Calculated properties

Q: What does r2SCAN+D3(BJ) give for Sb substituting for Se in Hf2TaS4Se2 [P-1] (1 in 8)?
A: The cell parameter a is 3.575 Å, the b lattice parameter is 6.106 Å, the cell parameter along the c axis is 9.503 Å, the average distance from the dopant site to its 3 nearest neighbors is 2.830 Å and the change in average atomic volume is 1.552 %.